Simulation summary

formula  space group  system  experiment  method  remark  net moment [μB/atom]
HfTiBr6  P-31m  -  -  r2SCAN+D3(BJ)  doubtful: the k-mesh, or the interpolation on it, may be too coarse  0.07
cubic HfMnAuRh  F-43m  on the lattice of HfMnIrRh  -  GGA-PBEsol  -  1.04
orthorhombic ScFeC2  Amm2  +1.6% biaxial strain in the (001) plane, other dimensions held  -  LDA  -  0.18
cubic Rb3CrTe4  I-43m  -1.5% biaxial strain in the (001) plane  -  HSE  -  0.12
orthorhombic Co5Pb  Cmmm  spins ferromagnetic  -  GGA-PBEsol  -  1.09
orthorhombic Fe2OTeCl2  Pmmn  at 1 GPa  -  HSE  -  1.30
tetragonal BaCaMnO4  I4mm  -  -  vdW-DF  -  0.00
O'3-NaNiO2  C2/m  -  -  LDA+U  -  0.25
orthorhombic Co4Pt3Ni  Immm  -  -  r2SCAN-L  -  1.16
Fe2NiPb  P4/mmm  -  -  r2SCAN+SOC  -  1.45
tetragonal CrNi6Sb  P4/mmm  -  -  WC  -  0.32
monoclinic MoO2  C2/m  -  -  GGA-PBEsol  -  0.64
tetragonal NbMnPd6  P4/mmm  -  -  OFR2  -  0.57
rhombohedral Cr2Se3  R-3  -3% biaxial strain in the (0001) plane  -  HSE  -  1.20
tetragonal ZrPt5Co2  I4/mmm  spins alternating (001) planes  -  HSE  -  0.00
Cs2KVCl6  Fm-3m  -  -  AM05  -  0.20
tetragonal RhNi3Cu4  I4/mmm  at 20 GPa  -  WC  -  0.12
orthorhombic MnPd11  Immm  -0.8% biaxial strain in the (001) plane  -  r²SCAN  not the ground state  0.66
tetragonal WCo7  I4/mmm  -  -  v2-sregTM  -  0.99
tetragonal Np2Rh2Sn  P4/mbm  -  -  PBEsol+SOC  -  1.09
orthorhombic MnPt2Ni3  Pmmm  -  -  GGA-PBEsol  doubtful  0.79
cubic MnPd2Sn  Fm-3m  -  saturation moment per atom = 1.05 μB  OFR2  -  1.05
monoclinic CrIBr2  C2  spins alternating (001) planes  -  LDA  -  0.00
cubic CuBr2  Pa-3  -  -  LDA  doubtful  0.00